First-principles data

With r2SCAN meta-GGA, we obtain for orthorhombic La4Se3O4 (#38) (-0.8% biaxial strain parallel to (010)) an energy relative to the unstrained structure of 1.236 meV per atom and a mean in-plane normal stress in the tension-positive convention of -1.179 GPa.
Calculations on wurtzite ZnO (+1.6% biaxial strain in (11-20), no Poisson relaxation) with PET-OMAD-S (machine-learned potential) yield an energy relative to the unstrained structure of 5.693 meV per atom and a mean in-plane normal stress in the tension-positive convention of 4.709 GPa.